Simulation summary

## rocksalt germanium telluride(100), 18.0 Å film
LDA results
remark: doubtful: the cells may differ in a second way, such as a distortion that only some of them made, so their differences needn't come from the stated change
CBM depth below vacuum: 4.05 eV
measured: GeTe (R3m): electron affinity = 4.2 eV (2e+20 carriers per cm³, from Al-Al2O3-GeTe junction, tunnelling)